Within r2SCAN, cubic AlGeW6 (space group Pm-3, No. 200) is found to have a volume-specific absorption cross-section σ_abs/V of a small sphere in H₂O (400–700 nm) of 8.5 μm²/μm³ and a volume-specific absorption cross-section σ_abs/V of a small sphere in H₂O (700–1350 nm) of 4.8 μm²/μm³.
Within r2SCAN, monoclinic AuPd4Se (space group C2/c, No. 15) is found to have a volume-specific absorption cross-section σ_abs/V of a small sphere in H₂O (400–700 nm) of 18 μm²/μm³ and a volume-specific absorption cross-section σ_abs/V of a small sphere in H₂O (700–1350 nm) of 4.6 μm²/μm³.
Within r2SCAN, C14 Os2Sm is found to have a volume-specific absorption cross-section σ_abs/V of a small sphere in H₂O (400–700 nm) of 11 μm²/μm³ and a volume-specific absorption cross-section σ_abs/V of a small sphere in H₂O (700–1350 nm) of 3.4 μm²/μm³.
tetragonal Hg2SSe (space group P-4m2, No. 115) was studied in r2SCAN+rVV10, where its volume-specific absorption cross-section σ_abs/V of a small sphere in H₂O (400–700 nm) equals 11 μm²/μm³ and its volume-specific absorption cross-section σ_abs/V of a small sphere in H₂O (700–1350 nm) equals 3.3 μm²/μm³.
orthorhombic Mo8TaV3 (space group Cmmm, No. 65) was studied in r2SCAN, where its volume-specific absorption cross-section σ_abs/V of a small sphere in H₂O (400–700 nm) equals 9.9 μm²/μm³ and its volume-specific absorption cross-section σ_abs/V of a small sphere in H₂O (700–1350 nm) equals 3.6 μm²/μm³.
tetragonal LaNi2B2C (lanthanum nickel borocarbide) (space group I4/mmm, No. 139) was studied in r2SCAN, where its volume-specific absorption cross-section σ_abs/V of a small sphere in H₂O (400–700 nm) equals 17 μm²/μm³ and its volume-specific absorption cross-section σ_abs/V of a small sphere in H₂O (700–1350 nm) equals 7.9 μm²/μm³.
hexagonal CaRh3Sn2 (space group P6mm, No. 183) was studied in r2SCAN, where its volume-specific absorption cross-section σ_abs/V of a small sphere in H₂O (400–700 nm) equals 24 μm²/μm³ and its volume-specific absorption cross-section σ_abs/V of a small sphere in H₂O (700–1350 nm) equals 4.5 μm²/μm³.
Within r2SCAN, cubic AlNb6Sn (space group Pm-3, No. 200) is found to have a volume-specific absorption cross-section σ_abs/V of a small sphere in H₂O (400–700 nm) of 11 μm²/μm³ and a volume-specific absorption cross-section σ_abs/V of a small sphere in H₂O (700–1350 nm) of 4.4 μm²/μm³.
tetragonal AuGa4Mg5 (space group P4/mmm, No. 123) was studied in r2SCAN, where its volume-specific absorption cross-section σ_abs/V of a small sphere in H₂O (400–700 nm) equals 11 μm²/μm³ and its volume-specific absorption cross-section σ_abs/V of a small sphere in H₂O (700–1350 nm) equals 0.67 μm²/μm³.
CaPtSi2 (space group Cmcm) was studied in r2SCAN, where its volume-specific absorption cross-section σ_abs/V of a small sphere in H₂O (400–700 nm) equals 21 μm²/μm³ and its volume-specific absorption cross-section σ_abs/V of a small sphere in H₂O (700–1350 nm) equals 8.9 μm²/μm³.
orthorhombic CaGa4Pt2Sr (space group Amm2, No. 38) was studied in r2SCAN, where its volume-specific absorption cross-section σ_abs/V of a small sphere in H₂O (400–700 nm) equals 22 μm²/μm³ and its volume-specific absorption cross-section σ_abs/V of a small sphere in H₂O (700–1350 nm) equals 5.8 μm²/μm³.
orthorhombic MgZn3Zr (space group Cmcm, No. 63) was studied in r2SCAN, where its volume-specific absorption cross-section σ_abs/V of a small sphere in H₂O (400–700 nm) equals 14 μm²/μm³ and its volume-specific absorption cross-section σ_abs/V of a small sphere in H₂O (700–1350 nm) equals 4.4 μm²/μm³.
Within r2SCAN, orthorhombic Ga2InLa8 (space group Immm, No. 71) is found to have a volume-specific absorption cross-section σ_abs/V of a small sphere in H₂O (400–700 nm) of 15 μm²/μm³ and a volume-specific absorption cross-section σ_abs/V of a small sphere in H₂O (700–1350 nm) of 3.8 μm²/μm³.
Within r2SCAN, cubic Cu3Sb (tricopper antimonide) (space group Fm-3m, No. 225) is found to have a volume-specific absorption cross-section σ_abs/V of a small sphere in H₂O (400–700 nm) of 9.5 μm²/μm³ and a volume-specific absorption cross-section σ_abs/V of a small sphere in H₂O (700–1350 nm) of 3.4 μm²/μm³.
tetragonal Ca2Ga3GeIr4 (space group P-4m2, No. 115) was studied in r2SCAN, where its volume-specific absorption cross-section σ_abs/V of a small sphere in H₂O (400–700 nm) equals 17 μm²/μm³ and its volume-specific absorption cross-section σ_abs/V of a small sphere in H₂O (700–1350 nm) equals 5.2 μm²/μm³.
YPdPtAu (space group Pmmm) was studied in r2SCAN, where its volume-specific absorption cross-section σ_abs/V of a small sphere in H₂O (400–700 nm) equals 11 μm²/μm³ and its volume-specific absorption cross-section σ_abs/V of a small sphere in H₂O (700–1350 nm) equals 2.8 μm²/μm³.
Within r2SCAN, hexagonal CuIrMg3PtY3 (space group P-6, No. 174) is found to have a volume-specific absorption cross-section σ_abs/V of a small sphere in H₂O (400–700 nm) of 19 μm²/μm³ and a volume-specific absorption cross-section σ_abs/V of a small sphere in H₂O (700–1350 nm) of 5.7 μm²/μm³.
Within r2SCAN, Mg3Zr2In3 (space group Pmmm) is found to have a volume-specific absorption cross-section σ_abs/V of a small sphere in H₂O (400–700 nm) of 15 μm²/μm³ and a volume-specific absorption cross-section σ_abs/V of a small sphere in H₂O (700–1350 nm) of 5.4 μm²/μm³.
Within r2SCAN, Ba2CuAg (space group Amm2) is found to have a volume-specific absorption cross-section σ_abs/V of a small sphere in H₂O (400–700 nm) of 35 μm²/μm³ and a volume-specific absorption cross-section σ_abs/V of a small sphere in H₂O (700–1350 nm) of 7.3 μm²/μm³.
Within r2SCAN, monoclinic GePd5 (space group C2/m, No. 12) is found to have a volume-specific absorption cross-section σ_abs/V of a small sphere in H₂O (400–700 nm) of 18 μm²/μm³ and a volume-specific absorption cross-section σ_abs/V of a small sphere in H₂O (700–1350 nm) of 3.9 μm²/μm³.
Within r2SCAN, cubic Cd2O7Re2 (space group Fd-3m, No. 227) is found to have a volume-specific absorption cross-section σ_abs/V of a small sphere in H₂O (400–700 nm) of 11 μm²/μm³ and a volume-specific absorption cross-section σ_abs/V of a small sphere in H₂O (700–1350 nm) of 15 μm²/μm³.
cubic GeNiZn (space group F-43m, No. 216) was studied in r2SCAN, where its volume-specific absorption cross-section σ_abs/V of a small sphere in H₂O (400–700 nm) equals 21 μm²/μm³ and its volume-specific absorption cross-section σ_abs/V of a small sphere in H₂O (700–1350 nm) equals 3.1 μm²/μm³.
LaRh2GaP (space group P4/nmm) was studied in r2SCAN, where its volume-specific absorption cross-section σ_abs/V of a small sphere in H₂O (400–700 nm) equals 17 μm²/μm³ and its volume-specific absorption cross-section σ_abs/V of a small sphere in H₂O (700–1350 nm) equals 7.2 μm²/μm³.
Within r2SCAN, CsCl-type MgYb is found to have a volume-specific absorption cross-section σ_abs/V of a small sphere in H₂O (400–700 nm) of 31 μm²/μm³ and a volume-specific absorption cross-section σ_abs/V of a small sphere in H₂O (700–1350 nm) of 5.7 μm²/μm³.